{"formula": "tetragonal CoFe2Ni2Pt", "sg": "P4mm", "xc": "PET-OMat-S (machine-learned potential)", "single-crystal elastic constant C44 [GPa]": 92.95, "Poisson's ratio (Voigt–Reuss–Hill average)": 0.321, "aggregate compressional wave velocity VP [km s⁻¹]": 4.912, "transverse wave speed cT in a polycrystalline solid [km s⁻¹]": 2.522, "Debye characteristic temperature from elastic data [K]": 366.7}
{"formula": "Ti3Ag3Ir2", "sg": "R-3m", "xc": "hybrid DFT (HSE06)", "remark": "doubtful: it includes the strain energy of another functional's geometry", "formation energy from the elements [eV per atom]": -0.04}